Within phonons alone in PBEsol, at 300 K, tetragonal AsGe is found to have an electron MFP at 300 K of 12.9 nm.

Within phonons alone in PBEsol, at 300 K, CaPPo$_{2}$Y$_{2}$ in P$\bar{3}$m1, #164 is found to have an electron MFP at 300 K of 9.6 nm.

CuLi$_{2}$Sn$_{2}$ in I4$_{1}$/amd, #141 was studied in phonons alone in PBEsol, at 300 K, where its electron MFP at 300 K equals 15.4 nm.

Within phonons alone in r2SCAN, at 300 K, SnTh in Fm$\bar{3}$m, #225 is found to have an electron MFP at 300 K of 21.7 nm.

Within phonons alone in PBEsol, at 300 K, CFLa$_{2}$ in R$\bar{3}$m, #166 is found to have an electron MFP at 300 K of 6.0 nm.

Al$_{5}$CoTi in P4/mmm, #123 was studied in phonons alone in PBEsol, at 300 K, where its electron MFP at 300 K equals 12.7 nm.

CaHMg in P4/nmm, #129 was studied in phonons alone in PBEsol, at 300 K, where its electron MFP at 300 K equals 9.5 nm.

B$_{4}$Li$_{4}$Ti in P$\bar{3}$m1, #164 was studied in phonons alone in PBEsol, at 300 K, where its electron MFP at 300 K equals 14.7 nm.